Calculated properties

Calculations on TaNbSb2 (tantalum niobium antimonide) (#44) with DFT (PBEsol) yield a V/N of 20.7 A^3/atom.
Calculations on CsCl-type ZrRu with DFT-LDA yield a calculated bandgap of 0.00 eV.